Calculated properties

At the GGA-PBEsol level, Hf2TiGe2 in P4/mbm, #127 shows a density of states within about 0.4 eV of the Fermi energy of 0.775 states/eV per atom, a Hill shear modulus of 94.35 GPa, an E_VRH of 232.8 GPa, an elastic tensor component C11 of 267.1 GPa, an elastic tensor component C12 of 77.26 GPa and an elastic tensor component C13 of 99.56 GPa. According to GGA-PBEsol, Y-site Zr in YScAg4 in P4/mmm, #123 (1 in every 4 substituted) has a density of states within about 0.4 eV of the Fermi energy of 0.427 states/eV per atom. According to HSE, a neutral In-on-Sc antisite defect in ScCo2In in P4/mmm, #123 (supercell size: 32 atoms) has a density of states within about 0.4 eV of the Fermi energy of 0.248 states/eV per atom. According to rMS-RPBEl, NbRu3Co2Al4 in P4mm, #99 has a density of states within about 0.4 eV of the Fermi energy of 0.566 states/eV per atom.